DFT results

C₁₆H₁₁MnN₄O₃ (P-1); r²SCAN+rVV10; mean electron effective mass 12.00 m_e